Computed values

We ran PBEsol ΔSCF on r²SCAN+rVV10 geometries on a C atom (in C7H12NOZr; bonded to 3 H and N; one of 2 alike) of the adsorbed product of the step O-Zr(C5H5)(NMe2)2* + H2O → O-Zr(C5H5)(NMe2)(OH)* + HNMe2 (earlier: ZrCp(NMe2)3 binds at O-H and loses NMe2 as HNMe2) on hydroxylated monoclinic HfO2(-111), with 2.3 terminal OH and 2.3 bridging OH per nm² (coverage 0.76 per nm²) (remark: its lab check passed, but had no case like this; the product may have lower forms) and found that its C 1s core-level binding energy (CLBE, from the surface's pre-adsorption vacuum level, aligned to one measured peak) is 290.29 eV.